reduced-density amorphous InGaZnO4 (ρ = 4.75 g cm⁻³), In atom (bonded to 5 O at 2.08 to 2.23 Å), no defects, quench #5 by r2SCAN meta-GGA (remark: such values missed their lab check, which had only other elements; a learned potential made the glass) → quadrupole coupling C_Q of ¹¹⁵In 328 MHz, field-gradient asymmetry η 0.24